{"formula": "AlGa3P3As", "sg": "Cm, no. 8", "case": "biaxial ε∥ = -1.5%, (010) plane", "xc": "PBE", "energy relative to the unstrained cell [meV/atom]": 5.104, "mean in-plane stress, positive in tension [GPa]": -2.523}
{"formula": "Ni3CoSi4", "sg": "R3, no. 146", "case": "ε_biax = -1.5% in the (0001) plane, all other strains zero", "xc": "MACE-MPA-0 (machine-learned potential)", "energy relative to the unstrained cell [meV/atom]": 7.475, "mean in-plane stress, positive in tension [GPa]": -7.567}
{"formula": "ZrO2", "sg": "P42/nmc", "case": "+2.4% biaxial strain in the (001) plane", "xc": "optB88-vdW", "energy relative to the unstrained cell [meV/atom]": 21.50, "mean in-plane stress, positive in tension [GPa]": 12.04}
{"formula": "TiGeSi2O8", "sg": "Immm, no. 71", "case": "biaxial ε∥ = +1%, (100) plane", "xc": "rigid-ion Morse (force field)", "energy relative to the unstrained cell [meV/atom]": 2.520, "mean in-plane stress, positive in tension [GPa]": 4.271}
{"formula": "Na2ScBiSb", "sg": "P4/nmm", "case": "+2.4% biaxial strain in the (001) plane, other dimensions held", "xc": "PBEsol", "remark": "doubtful", "energy relative to the unstrained cell [meV/atom]": 9.701}
{"formula": "ordered Hf0.25Zr0.75O2", "sg": "P1, no. 1", "case": "uniaxially strained by +3% along [001], zero transverse strain", "xc": "MACE-MPA-0+D3(BJ) (machine-learned potential)", "energy relative to the unstrained cell [meV/atom]": 9.049, "uniaxial stress, positive in tension [GPa]": 8.208}
{"formula": "Co7Mn", "sg": "P4/mmm, no. 123", "case": "biaxial ε∥ = +1%, (001) plane", "xc": "MEAM (force field)", "energy relative to the unstrained cell [meV/atom]": 0.703, "mean in-plane stress, positive in tension [GPa]": 1.056}
{"formula": "PbSb2Te4", "sg": "R-3m, no. 166", "case": "biaxial ε∥ = +1.5%, (0001) plane", "xc": "LDA", "energy relative to the unstrained cell [meV/atom]": 3.155, "mean in-plane stress, positive in tension [GPa]": 1.058}
{"formula": "In3GaAs4", "sg": "P-43m", "case": "+0.8% uniaxial strain along [111]", "xc": "vdW-DF-cx", "energy relative to the unstrained cell [meV/atom]": 0.439, "uniaxial stress, positive in tension [GPa]": 0.671}
{"formula": "MnP-type FeP", "sg": "Pnma, no. 62", "case": "+1.12% shear deformation between [010] and [001]", "xc": "PET-OMat-S (machine-learned potential)", "energy relative to the unstrained cell [meV/atom]": 0.690, "shear stress [GPa]": 1.752}
{"formula": "ZrN", "sg": "P63/mmc, no. 194", "case": "biaxial ε∥ = +1.5%, (0001) plane", "xc": "PET-MAD-S 1.6 (machine-learned potential)", "energy relative to the unstrained cell [meV/atom]": 8.575, "mean in-plane stress, positive in tension [GPa]": 7.360}
{"formula": "Ru7Nb2Ta5", "sg": "P4/mmm, no. 123", "case": "ε_biax = +4.5% in the (001) plane, all other strains zero", "xc": "MACE-MPA-0 (machine-learned potential)", "energy relative to the unstrained cell [meV/atom]": 80.77, "mean in-plane stress, positive in tension [GPa]": 15.84}